Calculated properties

Ag1 Au2 Cu2 Sn1 in #115 / BEEF-vdW / average DOS within approximately ±0.2 eV of the Fermi level 0.391 states/eV per atom
Ta2 V2 W3 in #166 / DFT (PBEsol) / average DOS within approximately ±0.2 eV of the Fermi level 0.973 states/eV per atom / G$_{VRH}$ 66.15 GPa / VRH Young's modulus 182.5 GPa / C$_{11}$ 341.2 GPa / C$_{12}$ 200.7 GPa / C$_{13}$ 211.9 GPa
Ir1 Ti3 Zr2 in #166 / MS-PBEl / average DOS within approximately ±0.2 eV of the Fermi level 1.149 states/eV per atom
TiTaN2 in P-3m1 / DFT (PBEsol) / average DOS within approximately ±0.2 eV of the Fermi level 0.549 states/eV per atom / average Fermi velocity 3.508 10⁵ m/s / G$_{VRH}$ 215.6 GPa / VRH Young's modulus 525.8 GPa / C$_{11}$ 559.4 GPa / C$_{12}$ 144.1 GPa
Cu1 Y1 in #194 / DFT (LDA) / average DOS within approximately ±0.2 eV of the Fermi level 1.195 states/eV per atom / average Fermi velocity 2.381 10⁵ m/s
As1 Zr2 in #189, cell parameters taken from Ti$_{2}$As / DFT (r2SCAN) (remark: doubtful: the average over energy may be far from the value at the Fermi level itself, and can even change the other way) / average DOS within approximately ±0.2 eV of the Fermi level 0.586 states/eV per atom
SrAg5 in F-43m, at 1 GPa / hybrid DFT (HSE06) (remark: doubtful) / average DOS within approximately ±0.2 eV of the Fermi level 0.400 states/eV per atom
Al1 Ir1 Ti1 W1 in #216 / DFT (r2SCAN) / average DOS within approximately ±0.2 eV of the Fermi level 0.679 states/eV per atom / average Fermi velocity 3.444 10⁵ m/s / spin polarization P close to the Fermi level -29.55 % / largest on-site spin moment 1.187 μ_B
ordered PbGe$_{0.5}$Si$_{0.5}$ in #156, cell parameters taken from Sn$_{2}$GeSi / hybrid DFT (HSE06) / average DOS within approximately ±0.2 eV of the Fermi level 0.226 states/eV per atom
Cu1 Mo2 in #139, cell parameters taken from Mo$_{2}$Al / DFT (LDA) / average DOS within approximately ±0.2 eV of the Fermi level 1.017 states/eV per atom / average Fermi velocity 3.082 10⁵ m/s
Si3 Ti2 V1 in #38 / optB86b-vdW / average DOS within approximately ±0.2 eV of the Fermi level 0.657 states/eV per atom
Pt1 S2 Se2 Ti1 in #156, -1% axial strain in the [1-100] direction / DFT (LDA) / average DOS within approximately ±0.2 eV of the Fermi level 0.212 states/eV per atom
C1 Cr1 N1 Ti1 in #160, P = 7.5 GPa / r2SCAN+SOC / average DOS within approximately ±0.2 eV of the Fermi level 0.373 states/eV per atom / largest on-site spin moment 2.526 μ_B / maximum absolute local orbital moment 0.021 μ_B
Ir1 Mn1 Ni1 V1 in #47 / DFT (LDA) (remark: doubtful) / average DOS within approximately ±0.2 eV of the Fermi level 0.920 states/eV per atom / average Fermi velocity 2.950 10⁵ m/s / spin polarization P close to the Fermi level 2.56 % / largest on-site spin moment 1.998 μ_B
Pt3 Rh1 in #221, P = 4 GPa / DFT (r2SCAN) / average DOS within approximately ±0.2 eV of the Fermi level 1.708 states/eV per atom / average Fermi velocity 3.255 10⁵ m/s
Ag7 Pd1 in #225 / hybrid DFT (HSE06) / average DOS within approximately ±0.2 eV of the Fermi level 0.202 states/eV per atom
Cu2 Ga1 Mg1 in #123, shear strain of +2.4% between the [100] and [001] directions / DFT (LDA) / average DOS within approximately ±0.2 eV of the Fermi level 0.276 states/eV per atom / average Fermi velocity 10.70 10⁵ m/s
Nb3 Si2 in #127 / DFT (PBEsol) / average DOS within approximately ±0.2 eV of the Fermi level 0.669 states/eV per atom
Nb1 Ru4 Ti3 in #123 / hybrid DFT (HSE06) / average DOS within approximately ±0.2 eV of the Fermi level 0.252 states/eV per atom
Mg1 Sr1 Zn2 in #166, cell parameters taken from SrMgCu$_{2}$ / r2SCAN+SOC / average DOS within approximately ±0.2 eV of the Fermi level 0.528 states/eV per atom / average Fermi velocity 5.706 10⁵ m/s
Hf2 N4 Nb1 V1 in #156, cell parameters taken from Hf$_{2}$TaNbN$_{4}$ / DFT (r2SCAN) / average DOS within approximately ±0.2 eV of the Fermi level 0.362 states/eV per atom
H6 N1 O2 P1 in #12 / optB88-vdW / average DOS within approximately ±0.2 eV of the Fermi level 0.565 states/eV per atom
Ge2 Si4 Ti3 in #21 / hybrid DFT (HSE06) / average DOS within approximately ±0.2 eV of the Fermi level 0.329 states/eV per atom
Sc3 Si1 Te2 in #71 / WC / average DOS within approximately ±0.2 eV of the Fermi level 0.419 states/eV per atom